First-principles data

[PBEsol] GaAlO3 (space group No. 160): cell volume per atom = 9.6 Å³/atom
[mBEEF] Ca2FeMoO6 (space group No. 87), keeping the Sr2FeMoO6 lattice: calculated band gap = 0.00 eV
[PBEsol+D3(BJ)] CsRbH2 (space group P4/mmm), -1.2% biaxial strain in the (110) plane: calculated lowest direct band-gap energy E_dir = 2.701 eV
[r²SCAN] ordered CdMnS0.5Se1.5 (space group No. 1), ε = +2.4% along [001], all other strain components zero: total magnetic moment per atom = 0.00 μB per atom
[r²SCAN] ordered LaAs0.8Sb0.2 (space group No. 139), ε_biax = +1.5% in the (001) plane, all other strains zero: density of states within about 0.2 eV of the Fermi energy = 0.045 states/eV per atom, strain energy per atom = 6.876 meV per atom, direction-averaged in-plane stress σ_ip (positive for tension) = 2.333 GPa
[r²SCAN+D3(BJ)] AuSi6F5 (space group No. 63) (remark: doubtful: the gap is so narrow that the bands may be crossed or inverted): calculated lowest direct band-gap energy E_dir = 0.319 eV
[PBEsol] ScTi4Al5 (space group P4/mmm), on the lattice of ScTi4In5: average nearest-neighbor distance ⟨d_NN⟩ = 2.955 Å, ⟨d_NN⟩ (Al site, 12-fold coordination) = 2.994 Å
[PET-MAD-S 1.6 (machine-learned potential)] LuZn2 (space group No. 191): ΔH_f = -0.39 eV/atom